- oxygen vacancy with incorporated hydrogen near the interface between amorphous HfO₂ and the amorphous InGa₃Zn₂O₈ beneath it, in the amorphous HfO₂, 0.1 Å away from interface 2: DFT-HSE06 (remark: one site in one model; the defect moves or rebonds away from this site; a lower structure may be missing; the passivant doesn't stay bonded at the defect; a nearby site is lower; a lower state of another sort isn't counted; not checked against measurements) binding energy (positive if bound) relative to interstitial H 3.8 Å into the amorphous HfO₂, Fermi level at the VBM of amorphous InGa₃Zn₂O₈ -0.87 eV, binding energy versus interstitial H 3.8 Å into amorphous HfO₂, positive if bound, EF at the center of the a-InGa₃Zn₂O₈ band gap -0.87 eV, binding energy (positive if bound) relative to interstitial H 3.8 Å into the amorphous HfO₂, Fermi level at the CBM of amorphous InGa₃Zn₂O₈ -0.87 eV